| compound | case | theory | remark | +2/+1 transition energy above the valence-band top of single-layer WSe₂ [eV] |
|---|---|---|---|---|
| near-interface V_O, amorphous HfO₂ on 1L WSe₂ | 4-coordinated site (all Hf) in amorphous HfO₂, 5.2 Å away from interface 1 | HISS | one site in one model; a metastable level in HSE06; a nearby site is lower; a lower state of another sort isn't counted; a lower structure may be missing; the same calculation in HSE06 missed its lab check | 1.40 |